| crystal | space group | case | method | remark | formation energy from the elements [eV/atom] |
|---|---|---|---|---|---|
| ordered Mg0.5Zn0.5CN2 | #166 | 1 + 1 superlattice | RPA@r2SCAN | - | -0.34 |
| ordered Mg0.75Zn0.25Se0.5S0.5 | #35 | 1 + 1 superlattice | r²SCAN | - | -1.38 |
| ReB | I41/amd | - | HSE06 | doubtful: it includes the strain energy of another functional's geometry | -0.12 |
| TiNbIr2SiGe | #156 | 1 + 1 superlattice | r²SCAN | doubtful: the cells may differ in a second way, such as a distortion that only some of them made, so their differences needn't come from the stated change | -0.77 |
| Ni2PdPtSi2 | #11 | 2 + 2 superlattice | PET-OMat-S (machine-learned potential) | - | -0.66 |
| PtSe2 | #205 | - | WC | doubtful: it includes the strain energy of another functional's geometry | -0.20 |
| Y3ZnN | P4/mmm | - | r²SCAN | - | -0.86 |
| PdPtTe2 | #187 | 4 + 4 superlattice | r²SCAN | - | -0.28 |